DFT results

Calculations on glassy Si0.75La0.19B0.06O0.495N0.92 with r²SCAN (remark: a learned potential made the glass) yield a static dielectric constant of 10.7. With r²SCAN, we obtain for glassy 68HfO2·32TiO2 (remark: a learned potential made the glass) a static dielectric constant of 21.0. Calculations on amorphous Sn57Zn22Si21 oxide with r²SCAN (remark: a learned potential made the glass) yield a static dielectric constant of 10.9. With r²SCAN, we obtain for amorphous In65Sn24Ga11 oxide (remark: a learned potential made the glass) a static dielectric constant of 15.4.